| Formula | System | Functional | Remark | Result |
|---|---|---|---|---|
| wurtzite Al0.67Sc0.33N(0001) thin-film capacitor with its top and bottom Pt(111) electrodes shorted together | 8 cation planes thick, ordered alloy with zigzag chains of the rarer cation, fcc Pt strained to fit the film, abrupt single-domain model, with Al in place of the metal of the electrode's first plane at its top interface, polarized away from the top interface, at the interface that the polarization points toward | r2SCAN+rVV10 | not checked against measurements; an electrode reconstructed | interlayer spacing between the last cation layer of the film and the first electrode layer 2.40 Å; buckling Δz of the first electrode plane 0.10 Å; net Bader charge on the half of the electrode adjacent to the interface -9.16 e/nm²; average Bader charge of the film's outermost N atoms -2.17 e; maximum vertical offset Δz of the film's N from its outermost cations (positive toward the electrode) -0.44 Å |
| wurtzite-phase Zn0.67Mg0.33O (0001) layer between two grounded Zr (0001) contacts | 8 cation planes thick, ordered alloy with zigzag chains of the rarer cation, hcp Zr strained to fit the film, single domain, at the interface that the polarization points toward | r2SCAN+rVV10 | not checked against measurements; an interface reacted; the film reconstructed here | interlayer spacing between the last cation layer of the film and the first electrode layer 2.33 Å; buckling Δz of the first electrode plane 0.44 Å; net Bader charge on the half of the electrode adjacent to the interface 18.29 e/nm²; average Bader charge of the film's outermost O atoms -1.49 e; maximum vertical offset Δz of the film's O from its outermost cations (positive toward the electrode) 3.75 Å |
| tetragonal P4mm PbTiO3(001) ferroelectric capacitor with Cr(001) electrodes under short-circuit boundary conditions | 16 cation planes thick, ending in TiO2 below and PbO above, bcc Cr strained to fit the film, abrupt single-domain model, polarized away from the top interface, at the interface that the polarization points toward | r2SCAN+rVV10 | not checked against measurements | interlayer spacing between the last cation layer of the film and the first electrode layer 1.77 Å; buckling Δz of the first electrode plane 0.00 Å; net Bader charge on the half of the electrode adjacent to the interface 2.21 e/nm²; average Bader charge of the film's outermost O atoms -1.27 e; maximum vertical offset Δz of the film's O from its outermost cations (positive toward the electrode) -0.18 Å |
| wurtzite Al0.86B0.14N(0001) thin-film capacitor with its top and bottom Cu(111) electrodes shorted together | thickness 8 cation planes, zigzag-chain ordered alloy (minority cation), fcc Cu electrodes strained to the film's lattice, abrupt monodomain model, evaluated at the interface P points away from | r2SCAN+rVV10 | not checked against measurements; the electrode is strained by up to 6.1% | interlayer spacing between the last cation layer of the film and the first electrode layer 2.42 Å; buckling Δz of the first electrode plane 0.13 Å; net Bader charge on the half of the electrode adjacent to the interface 3.44 e/nm²; average Bader charge of the film's outermost N atoms -2.12 e; maximum vertical offset Δz of the film's N from its outermost cations (positive toward the electrode) 0.63 Å |
| a shorted capacitor of wurtzite Al0.67Sc0.33N (0001) between Ti-ended TiN(111) electrodes | 8 cation planes thick, ordered alloy with zigzag chains of the rarer cation, rock-salt TiN strained to fit the film, abrupt single-domain model, with W in place of the metal of the electrode's first plane at its top interface, polarized toward the top interface, at the interface that the polarization points away from | r2SCAN+rVV10 | not checked against measurements; the electrode is strained by up to 5.6%; an electrode reconstructed | interlayer spacing between the last cation layer of the film and the first electrode layer 2.45 Å; buckling Δz of the first electrode plane 0.07 Å; net Bader charge on the half of the electrode adjacent to the interface 5.89 e/nm²; average Bader charge of the film's outermost N atoms -2.18 e; maximum vertical offset Δz of the film's N from its outermost cations (positive toward the electrode) 0.87 Å |
| (111)-oriented polar orthorhombic ZrO2 (space group Pca2_1) between short-circuited (0001)-oriented ruthenium electrodes | 6 cation planes thick, hcp Ru strained to fit the film, abrupt single-domain model, polarization counted from cubic fluorite, with 1/2 O removed and 1/2 F added for each outermost cation at its top interface, polarized toward the top interface, at the interface that the polarization points toward | r2SCAN+rVV10 | not checked against measurements | interlayer spacing between the last cation layer of the film and the first electrode layer 2.70 Å; buckling Δz of the first electrode plane 0.10 Å; net Bader charge on the half of the electrode adjacent to the interface -2.26 e/nm²; average Bader charge of the film's outermost F atoms -0.82 e; average Bader charge of the film's outermost O atoms -1.25 e; maximum vertical offset Δz of the film's F from its outermost cations (positive toward the electrode) 0.24 Å |
| a shorted capacitor of polar (Pca21) Hf0.5Zr0.5O2 (111) between Ru(0001) electrodes | 6 cation planes thick, ordered alloy, hcp Ru strained to fit the film, abrupt single-domain model, polarization counted from cubic fluorite, with Mo in place of the metal of the electrode's first plane at its top interface, polarized away from the top interface, at the interface that the polarization points toward | r2SCAN+rVV10 | not checked against measurements | interlayer spacing between the last cation layer of the film and the first electrode layer 2.76 Å; buckling Δz of the first electrode plane 0.16 Å; net Bader charge on the half of the electrode adjacent to the interface -0.83 e/nm²; average Bader charge of the film's outermost O atoms -1.27 e; maximum vertical offset Δz of the film's O from its outermost cations (positive toward the electrode) 0.76 Å |
| Hf0.5Zr0.5O2(100) thin-film capacitor (tetragonal P42/nmc phase, Ir(110) electrodes, short-circuited) | 8 cation planes thick, ordered alloy, clamped to the polar phase's lattice, pseudocubic indices, fourfold axis in the plane along the polar phase's long axis, fcc Ir strained to fit the film, abrupt single-domain model, at the wider of its two interfaces | r2SCAN+rVV10 | not checked against measurements; the film reconstructed here | interlayer spacing between the last cation layer of the film and the first electrode layer 2.72 Å; buckling Δz of the first electrode plane 0.32 Å; net Bader charge on the half of the electrode adjacent to the interface -0.03 e/nm²; average Bader charge of the film's outermost O atoms -1.18 e; maximum vertical offset Δz of the film's O from its outermost cations (positive toward the electrode) 0.99 Å |